DFT results

We ran r²SCAN+rVV10 on YFeSi (space group P4/nmm) and found that its ΔEf is -0.56 eV per atom. When a (201)-oriented surface of intermetallic Sr3Pd2Cu (space group Pnma) is calculated with DFT (r2SCAN), the work function is 2.84 eV. When intermetallic FeBe12 (space group I4/mmm) is calculated with DFT (PBEsol), the magnetic moment is 0.00 μB/atom. We ran DFT (r2SCAN) on the (111) surface of V6MnSi (space group Pm-3) and found that its E_surf is 2.72 J/m². When La2SbO (space group P4/nmm) is calculated with DFT (r2SCAN), the magnetic moment is 0.00 μB/atom. We ran r²SCANh on Zn16Ti7GeO32 (space group C2/m) and found that its ΔEf is -2.30 eV per atom. We ran r²SCAN+rVV10 on a (130)-oriented surface of silver tin telluride Ag3Sn2Te4 (space group C2/c) and found that its E_surf is 0.44 J/m². When intermetallic LiPdCd3 (space group Cmcm) is calculated with DFT (r2SCAN), the density is 8.38 g cm⁻³, the ΔE vs. competing phases is 6 meV per atom, the cohesive energy Ec is 2.12 eV per atom and the DOS(EF) is 0.28 per eV per atom.